First-principles data

Within r2SCAN meta-GGA, a (100)-oriented Co$_{5}$Pt$_{4}$Ni$_{4}$ surface [#87] (thickness t = 9.2 Å) is found to have an average nearest-neighbor distance of 2.449 Å, a z$_{max}$ − z$_{min}$ of the slab's atomic positions of 8.834 Å and a separation of the closest pair of atoms of 2.370 Å.
Within r2SCAN meta-GGA, a (10-10)-oriented Hf$_{6}$AgSb$_{2}$ surface [#189] (thickness t = 13.3 Å) is found to have an average nearest-neighbor distance of 2.855 Å, a z$_{max}$ − z$_{min}$ of the slab's atomic positions of 11.55 Å and a separation of the closest pair of atoms of 2.703 Å.
The (001) surface of KScTi2O6 [C2/c] (5.9 Å film) was studied in HSE06 hybrid DFT, where its average nearest-neighbor distance equals 1.901 Å, its z$_{max}$ − z$_{min}$ of the slab's atomic positions equals 4.521 Å and its separation of the closest pair of atoms equals 1.748 Å.
a (010)-oriented Ta$_{5}$Pt surface [#65] (thickness t = 20.2 Å) was studied in r2SCAN meta-GGA, where its average nearest-neighbor distance equals 2.777 Å, its z$_{max}$ − z$_{min}$ of the slab's atomic positions equals 17.95 Å and its separation of the closest pair of atoms equals 2.741 Å.